Simulation summary

Task: estimate the r2SCAN result for wz-GaN:Mg,Hf with 4.17% Mg and 4.17% Hf as percentages of all cation sites (stress-free, one Ga44Mg2Hf2N48 SQS, most favourable unconstrained ferroelectric reversal path identified in a cell of 48 f.u.) (remark: not checked against measurements).
Answer: ferroelectric switching barrier 108.2 meV per formula unit